First-principles data

clean p(2×2) Si(100) with tilted (buckled) surface dimers and adsorbed WCl5, molecularly adsorbed at 0.85 per nm²
functional: r2SCAN+rVV10
remark: at best metastable, as a reacted form is lower in r2SCAN+rVV10
distortion energy of the surface on adsorption: 1.09 eV
E(adsorbate in adsorbed geometry) − E(relaxed free adsorbate): 2.14 eV
interaction energy between the deformed adsorbate and the deformed surface: -6.40 eV
ΔE_c,nl on adsorption (nonlocal dispersion term): -0.55 eV
ΔE_ZPE on adsorption: 0.02 eV
highest-frequency harmonic mode of the adsorbate: 389 cm⁻¹

Zr(NMe2)4 adsorbed on bare InP(110), coverage 0.68 per nm², intact
functional: r2SCAN+rVV10
distortion energy of the surface on adsorption: 0.39 eV
E(adsorbate in adsorbed geometry) − E(relaxed free adsorbate): 1.14 eV
interaction energy between the deformed adsorbate and the deformed surface: -3.77 eV
ΔE_c,nl on adsorption (nonlocal dispersion term): -0.82 eV